Task: estimate the r²SCAN result for Co₂Al₂Si in P-3m1 (+1% [0001] uniaxial strain).
Answer: mean strain normal to the load axis -0.200 %

Task: estimate the GGA-PBEsol result for Zn2VO4 in Fd-3m.
Answer: formation energy from the elements -1.78 eV/atom

Task: estimate the evGW0@PBEsol result for CaSiSeO₆ in P312.
Answer: calculated E_g^dir 6.559 eV

Q: What does r²SCAN give for Sr3Ti2SnO9 in P-3m1 (-3.6% uniaxial strain along [11-20])?
A: The mean strain normal to the load axis is 0.966 %.

Task: estimate the HSE result for Zr₅Zn in P-62m (+1.5% [1-100]/[11-20] shear strain).
Answer: electronic DOS in a window of about ±0.2 eV centered on the Fermi energy 0.541 states/eV per atom, E_strained − E_unstrained 0.850 meV per atom and stress in shear 0.831 GPa

Task: estimate the DFT-LDA result for Y₁₀ZnIn in I4/mmm.
Answer: formation energy from the elements -0.15 eV/atom

Task: estimate the PBEsol on HSE06 bands with spin–orbit coupling result for GaBAs₂ in R3m ((10-10) plane strained biaxially by -0.5%) (remark: doubtful: the result may have an error that comes from the set-up or the analysis).
Answer: electron mobility averaged over all directions at 300 K 259.9 cm²/Vs, directionally averaged electron mobility in the plane of the applied strain at T = 300 K 231.1 cm²/Vs, μ_n (300 K, normal to strain plane) 317.5 cm²/Vs, directionally averaged hole mobility at 300 K 891.4 cm²/Vs, average hole mobility in the strained plane at 300 K 835.9 cm²/Vs and out-of-plane hole mobility at 300 K (normal to the strain plane) 1002 cm²/Vs

Q: What does HSE give for YInGa in P3m1 (remark: doubtful: it relaxed to a cell whose proportions differ from the given one's by over 8%)?
A: The bulk modulus B_0 is 55 GPa.